Simulation summary

With DFT-PBEsol, we obtain for Ru7Rh5 (P-6m2, No. 187) a formation energy per atom of 0.00 eV/atom.
Calculations on Cd4Pt4SiGe3 (Pm, No. 6) with PET-OMAD-S (machine-learned potential) (remark: doubtful: it relaxed to a cell whose proportions differ from the given one's by over 8%) yield a formation energy per atom of -0.37 eV/atom.
With DFT-PBEsol, we obtain for HfNb2VC4 (I4/mmm) a formation energy per atom of -0.63 eV/atom.
Calculations on Zr2PdGe2 (P4/mbm, No. 127) with DFT (r2SCAN) yield a formation energy per atom of -0.84 eV/atom.
With DFT (r2SCAN), we obtain for SnGeSTe (Pm, No. 6) (remark: doubtful: it includes the strain energy of another functional's geometry) a formation energy per atom of -0.21 eV/atom.
With DFT (LDA), we obtain for Sc3HfZr2Ru3Ir3 (Imm2, No. 44) (remark: doubtful: it includes the strain energy of another functional's geometry) a formation energy per atom of -0.85 eV/atom.
With BEEF-vdW, we obtain for AuCuGe4P4 (P2/c, No. 13) (remark: doubtful: it includes the strain energy of another functional's geometry) a formation energy per atom of 0.18 eV/atom.
With DFT (LDA), we obtain for K2PdS2 (Pbam, No. 55) (remark: doubtful: it includes the strain energy of another functional's geometry) a formation energy per atom of -1.00 eV/atom.
Calculations on PdAuIn2 (P4/mmm, No. 123) with r2SCAN+SOC (remark: doubtful: it includes the strain energy of another functional's geometry) yield a formation energy per atom of -0.33 eV/atom.
Calculations on Hf6Ga2N (Fm-3m, No. 225) with DFT-PBEsol yield a formation energy per atom of -0.63 eV/atom.
With SOGGA, we obtain for MnAu6Cd2 (C2/m, No. 12) (remark: not the ground state; doubtful: it includes the strain energy of another functional's geometry) a formation energy per atom of -0.11 eV/atom.
With PET-OMAD-S (machine-learned potential), we obtain for Ta2CSeTe (P3m1) (remark: doubtful: it includes the strain energy of another functional's geometry) a formation energy per atom of -0.68 eV/atom.
With rev-vdW-DF2, we obtain for a sheet of Sb6S4Te5 (C2/m) (1 layer) (remark: doubtful: it includes the strain energy of another functional's geometry) a formation energy per atom of -0.12 eV/atom.
With DFT-PBEsol, we obtain for Ca2MgAg3 (P-3m1, No. 164) a formation energy per atom of -0.25 eV/atom.
With r2SCAN+D3(BJ), we obtain for SrAgBi (F-43m, No. 216) a formation energy per atom of -0.65 eV/atom.
Calculations on AgGaO2 (silver gallium oxide) (I-42d, No. 122) with SevenNet-l3i5 (machine-learned potential) yield a formation energy per atom of -1.17 eV/atom.
With PET-OMat-S (machine-learned potential), we obtain for Y4NbN5 (I4, No. 79) a formation energy per atom of -1.61 eV/atom.
With DFT-PBEsol, we obtain for Ti6Bi2N (P-3m1) a formation energy per atom of -0.62 eV/atom.
With rev-vdW-DF2, we obtain for CsVS3 (P-1) (remark: doubtful: it includes the strain energy of another functional's geometry) a formation energy per atom of -1.11 eV/atom.
With OFR2, we obtain for RhBiS2 (R-3m, No. 166) (remark: doubtful: it includes the strain energy of another functional's geometry) a formation energy per atom of -0.47 eV/atom.
Calculations on LaRhP (P63/mmc) with MS1 (remark: doubtful: it includes the strain energy of another functional's geometry) yield a formation energy per atom of -1.22 eV/atom.
With DFT (LDA), we obtain for Ba2Bi (I4/mmm, No. 139) (remark: doubtful: it includes the strain energy of another functional's geometry) a formation energy per atom of -0.88 eV/atom.
Calculations on CdHgZnS3 (C2, No. 5) with DFT-PBEsol yield a formation energy per atom of -0.43 eV/atom.
With DFT (LDA), we obtain for Rh8CoNi (P2/m, No. 10) (remark: doubtful: it includes the strain energy of another functional's geometry) a formation energy per atom of 0.04 eV/atom.
With hybrid DFT (HSE06), we obtain for FrNaLiP (Pmn2_1, No. 31) a formation energy per atom of -0.37 eV/atom.
Calculations on La2Ru3RhSi2P2 (C2, No. 5) with DFT-PBEsol yield a formation energy per atom of -1.05 eV/atom.
With PET-OMat-S (machine-learned potential), we obtain for La2IrNi4Sb3 (P-4m2, No. 115) a formation energy per atom of -0.58 eV/atom.
Calculations on Au4InSnSb2 (I4/mmm, No. 139) with MACE-MPA-0 (machine-learned potential) yield a formation energy per atom of -0.11 eV/atom.
Calculations on Pd8Si2P (C2/m, No. 12) with BLYP (remark: doubtful: it includes the strain energy of another functional's geometry) yield a formation energy per atom of -0.36 eV/atom.
With WC, we obtain for LaPbO2Cl (P2_1/m, No. 11) (remark: doubtful: it includes the strain energy of another functional's geometry) a formation energy per atom of -2.37 eV/atom.
Calculations on Cu2GeSSe2 (Imm2) with hybrid DFT (HSE06) (remark: doubtful: it includes the strain energy of another functional's geometry) yield a formation energy per atom of -0.34 eV/atom.
Calculations on Cu3InSe4 (I-42m) with DFT-PBEsol yield a formation energy per atom of -0.27 eV/atom.